Simulation summary

1. hexagonal GdGaGe in P-6m2, #187: r2SCAN meta-GGA largest atomic moment 7.13 μB, magnetisation 0.00 T, size of the spin polarisation at Fermi level 0.0 %, lead of parallel spins over the best other order -25 meV per magnetic atom
2. SrTh3Ni4 in Pmmn: r2SCAN+rVV10 largest atomic moment 0.06 μB, magnetisation 0.01 T, size of the spin polarisation at Fermi level 1 %, lead of parallel spins over the best other order 1 meV per magnetic atom
3. orthorhombic GdCoGe in Pnma, #62: r2SCAN meta-GGA largest atomic moment 7.06 μB, magnetisation 0.00 T, size of the spin polarisation at Fermi level 0.0 %
4. hexagonal Gd2O3 in P-3m1, #164: r2SCAN meta-GGA largest atomic moment 6.84 μB, magnetisation 0.00 T, lead of parallel spins over the best other order -5 meV per magnetic atom
5. orthorhombic Gd3Ni in Pnma, #62: r2SCAN meta-GGA largest atomic moment 7.25 μB, magnetisation 2.53 T, size of the spin polarisation at Fermi level 16 %, lead of parallel spins over the best other order 4 meV per magnetic atom
6. rhombohedral KNi2Cu2Sn2 in R-3m, #166: r2SCAN meta-GGA (remark: the magnetic order is undecided) largest atomic moment 0.14 μB, magnetisation 0.03 T, size of the spin polarisation at Fermi level 1 %, lead of parallel spins over the best other order 2 meV per magnetic atom
7. tetragonal YTiSi in P4/nmm, #129: r2SCAN meta-GGA largest atomic moment 0.70 μB, magnetisation 0.09 T, size of the spin polarisation at Fermi level 31 %, lead of parallel spins over the best other order 38.3 meV per magnetic atom
8. DyFe2Si2 in I4/mmm: r2SCAN meta-GGA (remark: 4f moments left out) largest atomic moment 2.60 μB, magnetisation 0.75 T, size of the spin polarisation at Fermi level 12 %, lead of parallel spins over the best other order 38 meV per magnetic atom